First-principles data

We ran r2SCAN on Al1 Ga2 Sr2 (#12) and found that its 400–700 nm absorption cross section per volume of a sphere in water in the small-particle limit is 15 μm²/μm³ and its 700–1350 nm absorption cross section per volume of a sphere in water in the small-particle limit is 5.5 μm²/μm³.